Computed values

formula & case & theory & remark & result \\
\hline
silyl-transfer reaction MoOCl$_{3}$ + Si$_{2}$H$_{6}$ → MoO(SiH$_{3}$)Cl$_{2}$ + SiH$_{3}$Cl in the gas phase & - & PBE0-D3(BJ)//ωB97X-D3(BJ) & not checked against measurements & enthalpy of reaction at 298 K -23.0 kJ mol⁻¹ \\
gas-phase reaction Al(dmap)I2 → Al(CH3N(CH2)CH3)I2 + CH3CHO & dmap: 1-dimethylamino-2-propoxide & CCSD(T)//PBE0-D3(BJ) & not checked against measurements & reaction enthalpy at 298 K 272.1 kJ mol⁻¹ \\
bimolecular gas-phase addition step HCHO + WO$_{2}$Cl$_{2}$ → W(HCOO)(OH)Cl$_{2}$ & - & r2SCAN-D4//ωB97X-D3(BJ) & not checked against measurements; strong spin-orbit coupling is left out & enthalpy of reaction at 298 K 55.2 kJ mol⁻¹ \\
formation of RhH$_{2}$I(CO)$_{3}$ from RhH(CO)$_{3}$ and HI by gas-phase oxidative addition & - & CCSD(T)//ωB97X-D3(BJ) & the same calculation in ωB97M-V missed its lab check on transition metals' reaction enthalpies; the path may end in a higher isomer of the product & enthalpy of reaction at 298 K -85.2 kJ mol⁻¹ \\
the gas-phase silylation ScBr3 + SiH2Cl2 → Sc(SiHCl2)Br2 + HBr & - & ωB97M-V//ωB97X-D3(BJ) & not checked against measurements & enthalpy of reaction at 298 K 151.1 kJ mol⁻¹; ΔG$_{rxn}$ (100 °C, 1 bar) 152.5 kJ mol⁻¹; ΔG$_{rxn}$ (200 °C, 1 bar) 153.1 kJ mol⁻¹; ΔG$_{rxn}$ (300 °C, 1 bar) 153.7 kJ mol⁻¹; ΔG$_{rxn}$ (400 °C, 1 bar) 154.3 kJ mol⁻¹ \\
gas-phase reaction HfEt(OMe)3 → HfH(OMe)3 + C2H4 & - & ωB97M-V//PBE0-D3(BJ) & not checked against measurements & reaction enthalpy at 298 K 114.4 kJ mol⁻¹; ΔG$_{r}$ at 298 K and 1 bar 72 kJ mol⁻¹; ΔG$_{r}$ at 500 K and 1 bar 42 kJ mol⁻¹; ΔG$_{r}$ at 700 K and 1 bar 11 kJ mol⁻¹ \\
reaction of CuI with CH$_{3}$OH to form Cu(CH$_{3}$O) and HI in the gas phase & - & ωB97M-V//ωB97X-D3(BJ) & this method missed its lab check on transition metals' reaction enthalpies & enthalpy of reaction at 298 K 172.2 kJ mol⁻¹; ΔG$_{rxn}$ (100 °C, 1 bar) 172.3 kJ mol⁻¹; ΔG$_{rxn}$ (200 °C, 1 bar) 172.3 kJ mol⁻¹; ΔG$_{rxn}$ (300 °C, 1 bar) 172.3 kJ mol⁻¹; ΔG$_{rxn}$ (400 °C, 1 bar) 172.1 kJ mol⁻¹ \\
gas-phase reaction SnCl3(NiPr2) → SnCl3(NHiPr) + propene & - & ωB97M(2)//PBE0-D3(BJ) & not checked against measurements & reaction enthalpy at 298 K 70.0 kJ mol⁻¹ \\
gas-phase reaction Al(C2H5)I2 → Al(C2H5)I + I & - & rev-vdW-DF2//PBE0-D3(BJ) & not checked against measurements & reaction enthalpy at 298 K 321.2 kJ mol⁻¹ \\
gas-phase reaction Al(CH3CH(CH3)O)(CH3)2 + Si(NH2)(OSiH3)3 → Al(CH3)2(NH2) + Si(OSiH3)3(OCH(CH3)2) & second reactant: a molecular model of an amino group on oxide; surface modeled: silicon oxynitride & PW6B95-D3(BJ)//ωB97X-D3(BJ) & not checked against measurements & enthalpy of reaction at 298 K -7.9 kJ mol⁻¹ \\
gas-phase ligand-exchange reaction HfF$_{4}$ + SiH$_{2}$Cl$_{2}$ → HfClF$_{3}$ + SiH$_{2}$ClF & - & PBE0-D3(BJ)//ωB97X-D3(BJ) & not checked against measurements & enthalpy of reaction at 298 K -19.7 kJ mol⁻¹ \\
gas-phase reaction Al(N(CH3)2)2(dmap) → Al(N(CH3)2)(dmap) + N(CH3)2 & dmap: 1-dimethylamino-2-propoxide & r2SCAN+rVV10//PBE0-D3(BJ) & not checked against measurements & reaction enthalpy at 298 K 364.5 kJ mol⁻¹ \\